Compound  Symmetry  Case  Theory  Remark  σn (direct multiphonon, 300 K, q = +3) [cm²]
monoclinic hafnium oxide  P2_1/c  C_O-H_i pair, 3-coordinate O site, mean O–Hf bond length 2.08 Å, spin-only moments 0 μB (charge +3) and 1 μB (charge +2), charge +2 in a higher-lying local minimum  HISS + one-dimensional multiphonon theory with HSE06 coupling  it has rearranged away from the named sites; one charge is never the lowest (negative U); from an extrapolated curve; near or past the s-wave limit, so it only shows fast capture; such values missed their lab check badly, and real capture can be far faster  2.9e-13